| Compound | Symmetry | Method | 4p orbital population per Rb atom (occupied states) | Centroid of the occupied Rb 4p PDOS (EF = 0) [eV] | 6s orbital population per Tl atom (occupied states) | Centroid of the occupied Tl 6s PDOS (EF = 0) [eV] | 6p orbital population per Tl atom (occupied states) | Centroid of the occupied Tl 6p PDOS (EF = 0) [eV] |
|---|---|---|---|---|---|---|---|---|
| Rb5Tl9 | P-62m, #189 | DFT-r2SCAN | 6.0 | -13.21 | 1.5 | -6.04 | 1.9 | -2.35 |